We ran HSE06-D3(BJ) on r2SCAN+rVV10 geometries on a bilayer of GaSe-type Ga2SSe (S-Ga-Ga-Se from the bottom) in AbbA CbbC stacking (atomic planes listed from the bottom, A/B/C for anions and a/b/c for cations) (remark: not checked against measurements; sensitive to the layer spacing, which this method didn't relax) and found that its energy relative to AbbA BaaB stacking is -1.47 meV per unit cell.